Calculated properties

According to ωB97X-D3(BJ), the product complex of the gas-phase ligand exchange Co(acac)2 + SiH2I2 → Co(acac)I + SiH2IOC(CH3)(CHC(CH3)(O)) (quartet; acac: acetylacetonate) has an entropy minus the summed entropies of the isolated reactants, all at 1 bar and 298 K of -174.7 J/(mol K), an internuclear distance R(Co–I) of the additional bond between the two reactant fragments of 2.63 Å, a Mayer bond order of the extra cobalt–iodine bond connecting the two reactant fragments of 0.60, a Hirshfeld partial charge summed over the first reactant's atoms of 0.23 e and an integrated spin density on the atoms of reactant 1 of 2.83.

At the harmonic transition-state theory on optB88-vdW//rev-vdW-DF2 level, the reaction Ir(acac)3* → Ir(acac)2* + acac* on Ir(211) precovered with 5.5 CH3 per nm² (1.82 nm² cell, acac: acetylacetonate) (remark: the same calculation in rev-vdW-DF2 missed its lab check on clean surfaces' barriers; may be too fast, as any rise to the separated fragments isn't counted) shows a log10(k_f/s⁻¹) at 200 °C of -13.4, a log10(k_f/s⁻¹) at 300 °C of -8.8, a log10(k_f/s⁻¹) at 400 °C of -5.6 and a log10(reaction probability per collision from the gas) at 300 °C, site blocking by the layer ignored of -19.5.

According to r2SCAN+rVV10, a short-circuited RuO2(100)/Hf0.5Zr0.5O2(001)/RuO2(100) capacitor with a polar Pca2_1 film and O-terminated electrodes (8 cation planes thick, ordered alloy, rutile RuO2 strained to fit the film, abrupt single-domain model, polarization counted from cubic fluorite, with 1/2 O added and 1/2 H added for each outermost cation at its top interface, polarized away from the top interface, at the interface that the polarization points away from) (remark: not checked against measurements; the film became distorted at an interface; the film reconstructed here) has a 2D density of Hf(film)···Ru(electrode) close contacts of 5.0 per nm², a shortest Hf(film)–Ru(electrode) distance of 3.12 Å, an average Hf–Ru contact length (Hf in the film, Ru in the electrode) of 3.53 Å, a 2D density of Zr(film)···Ru(electrode) close contacts of 5.0 per nm², a shortest Zr(film)–Ru(electrode) distance of 3.22 Å and an average Zr–Ru contact length (Zr in the film, Ru in the electrode) of 3.38 Å.

At the harmonic transition-state theory on rev-vdW-DF2 level, AlH(N(CH3)2)* → AlH* + N(CH3)2* on the Al-terminated Ni2Al3(10-11) surface (remark: this method missed its lab check on barriers) shows a log10(k_f/s⁻¹) at 200 °C of 6.3, a log10(k_f/s⁻¹) at 300 °C of 7.5, a log10(k_f/s⁻¹) at 400 °C of 8.4 and a base-10 logarithm of the per-site reverse rate constant in s⁻¹ at 300 °C and unit coverages of 5.5.